With r2SCAN, we obtain for RuCu₂Al₃ (space group P4/mmm, No. 123) a Ru-4d N(EF) per eV per Ru atom of 0.17, a Cu-3d N(EF) per eV per Cu atom of 0.052 and an Al-3p N(EF) per eV per Al atom of 0.15.